Calculated properties

According to DD-PBE0 on HSE06 geometries, the Wᵢ defect in baddeleyite-type hafnium(IV) oxide (charge state +1, total spin 1/2, approximate point group C1) has a summed spin population Σρ(Hf) of 0.07 electrons, a summed spin population Σρ(O) of 0.24 electrons and a summed spin population Σρ(W) of 0.69 electrons.